Simulation summary

MACE-MPA-0 (machine-learned potential) gives NiZn2Al6 in P-62m a lowest optical phonon at the zone centre (negative if imaginary) of 86.22 cm⁻¹.
r²SCAN predicts that CdBe3Se3Te in R3m (remark: without LO-TO splitting) has a highest zone-center phonon frequency of 532 cm-1.
HSE06 predicts that Sr2CaIn2As4 in C2/m has a highest zone-centre vibration of the computed cell of 228.6 cm⁻¹.
LDA+SOC predicts that ZnMn3Te4 in R3m (remark: not the ground state) has a net magnetic moment of 1.83 μB/atom.
MACE-MPA-0 (machine-learned potential) predicts that LaPt in P63/mmc has a formation energy of -1.13 eV/atom. Measurements on LaPt (Cmcm) find a formation enthalpy of -199 kJ/mol (298 K, high temperature calorimetry).
r²SCAN gives MgZr3 in Pm-3m a density of states within about 0.2 eV of the Fermi level of 1.095 states/eV per atom, a Drude plasma energy (mean over directions) of 2.561 eV and a resistivity times mean free path, ρλ (mean over directions) of 20.66 10⁻¹⁶ Ω m².
PBEsol gives Li2CdSnS3Se in Cm (remark: without LO-TO splitting) a highest zone-center phonon frequency of 384 cm-1.
HSE06 gives Ca4Po3Te in Pm-3m (+2.4% biaxial strain parallel to (001)) a calculated band gap of 2.25 eV.
PET-OMAD-S (machine-learned potential) predicts that Pb3HgSeTe3 in Amm2 has a formation energy of -0.30 eV/atom.
mBEEF gives SrCaAg2Cu2Si4 in C222 a volume of 18.1 Å³/atom.
HSE06 gives ThTeF2 in Pmmn (-2.4% uniaxial strain along [001], other dimensions held) a mean distance to the nearest neighbour of 2.630 Å, a shortest distance from Te to its first shell of neighbours of 3.198 Å and a longest distance from Te to its first shell of neighbours of 3.708 Å.
r²SCAN gives HgCd4STe4 in R3m a density of 5.965 g/cm³, a mean distance to the nearest neighbour of 2.749 Å, a lattice constant a of 4.547 Å, a lattice constant c of 55.63 Å and a mean distance from the Cd site to its first shell of neighbours of 2.770 Å.